Calculated properties

| compound | symmetry | system | functional | result |
|---|---|---|---|---|
| Ba₂In₅P₅ | Pnma | (102) facet, top layer 2 In, then 2 P, from the bulk band edges | HSE06 | electron affinity (EA) 2.78 eV |
| silver monofluorophosphate | C2/c | point defect V_F | HSE06 | trap level Et − Ev (+/0) 1.72 eV; trap depth Ec − Et (+/0) 0.96 eV; trap level Et − Ev (0/-) 1.73 eV; trap depth Ec − Et (0/-) 0.95 eV |
| La₃TiBi₅ | P6₃/mcm | (0001) facet, top layer half a plane of TiBi₂, then La₃Bi₃ | r²SCAN+rVV10 | vacuum work function 3.83 eV |
| SrZnAs₀.₅Sb₀.₅F | P4/nmm | random alloy | HSE06 | calculated Eg^SOC 0.85 eV; calculated band gap bowing parameter 0.14 eV |